First-principles data

With LAK + Boltzmann transport with a constant mean free path, we obtain for CaBe2Ge2-type LaIr2Si2 (r2SCAN structure) (remark: the same calculation in r2SCAN missed its lab check; so anisotropic that a polycrystal's value can lie far from the mean) an ordinary RH (B ∥ a, B → 0, 295 K) of 3.62 ×10⁻¹⁰ m³/C, a low-field ordinary RH (295 K, H ∥ c) of 0.582 ×10⁻¹⁰ m³/C and an ordinary RH at 295 K (low-field limit, directional average, negative if electron-like) of 2.61 ×10⁻¹⁰ m³/C.
Calculations on Hf2Ga3 (#43) (r2SCAN structure, axes c < a < b) with PBEsol + Boltzmann transport with a constant relaxation time (remark: the same calculation in r2SCAN missed its lab check on Hall coefficients for a constant mean free path) yield an ordinary RH (B ∥ a, B → 0, 295 K) of 2.69 ×10⁻¹⁰ m³/C, an ordinary Hall effect (OHE) coefficient in a weak b-axis magnetic field at 295 K (negative for electrons) of 0.564 ×10⁻¹⁰ m³/C, a low-field ordinary RH (295 K, H ∥ c) of 6.33 ×10⁻¹⁰ m³/C and an ordinary RH at 295 K (low-field limit, directional average, negative if electron-like) of 3.20 ×10⁻¹⁰ m³/C.
Calculations on Lu5Si3C (#193) (r2SCAN structure) with LAK + Boltzmann transport with a constant mean free path (remark: the same calculation in r2SCAN missed its lab check; a component's sign depends on the scattering that is assumed; so anisotropic that a polycrystal's value can lie far from the mean) yield an ordinary RH (B ∥ a, B → 0, 295 K) of 13.2 ×10⁻¹⁰ m³/C, a low-field ordinary RH (295 K, H ∥ c) of -5.72 ×10⁻¹⁰ m³/C and an ordinary RH at 295 K (low-field limit, directional average, negative if electron-like) of 6.86 ×10⁻¹⁰ m³/C.
Calculations on rock-salt lanthanum monotelluride (#225) (r2SCAN structure) with r²SCAN + Boltzmann transport with a constant relaxation time (remark: this method missed its lab check on Hall coefficients for a constant mean free path; without dispersion, so weakly bound layers or chains may lie too far apart) yield an ordinary low-field Hall coefficient RH at 295 K (negative for electrons) of -3.70 ×10⁻¹⁰ m³/C.
Calculations on CaIr2B2 (#70) (r2SCAN structure, axes a < b < c) with HSE06 + Boltzmann transport with a constant mean free path (remark: the same calculation in r2SCAN missed its lab check; the mean Hall coefficient's sign depends on the scattering that is assumed; so anisotropic that a polycrystal's value can lie far from the mean) yield an ordinary RH (B ∥ a, B → 0, 295 K) of 16.7 ×10⁻¹⁰ m³/C, an ordinary Hall effect (OHE) coefficient in a weak b-axis magnetic field at 295 K (negative for electrons) of 7.27 ×10⁻¹⁰ m³/C, a low-field ordinary RH (295 K, H ∥ c) of -15.4 ×10⁻¹⁰ m³/C and an ordinary RH at 295 K (low-field limit, directional average, negative if electron-like) of 2.88 ×10⁻¹⁰ m³/C.
Calculations on Hf5NiSb3 (P63/mcm) (r2SCAN structure) with HSE06 + Boltzmann transport with a constant relaxation time (remark: the same calculation in r2SCAN missed its lab check on Hall coefficients for a constant mean free path; the mean Hall coefficient's sign depends on the scattering that is assumed; so anisotropic that a polycrystal's value can lie far from the mean) yield an ordinary RH (B ∥ a, B → 0, 295 K) of 0.891 ×10⁻¹⁰ m³/C, a low-field ordinary RH (295 K, H ∥ c) of -10.9 ×10⁻¹⁰ m³/C and an ordinary RH at 295 K (low-field limit, directional average, negative if electron-like) of -3.02 ×10⁻¹⁰ m³/C.
With LAK + Boltzmann transport with a constant relaxation time, we obtain for SrPt2As2 (P21/c) (r2SCAN structure, axes b < c < a) (remark: the same calculation in r2SCAN missed its lab check on Hall coefficients for a constant mean free path; a component's sign depends on the scattering that is assumed; so anisotropic that a polycrystal's value can lie far from the mean) an ordinary RH at 295 K (low-field limit, directional average, negative if electron-like) of 5.39 ×10⁻¹⁰ m³/C.
With HSE06 + Boltzmann transport with a constant mean free path, we obtain for NaLi5Sn4 (R3m) (r2SCAN structure) (remark: the same calculation in r2SCAN missed its lab check) an ordinary RH (B ∥ a, B → 0, 295 K) of -13.3 ×10⁻¹⁰ m³/C, a low-field ordinary RH (295 K, H ∥ c) of -4.43 ×10⁻¹⁰ m³/C and an ordinary RH at 295 K (low-field limit, directional average, negative if electron-like) of -10.3 ×10⁻¹⁰ m³/C.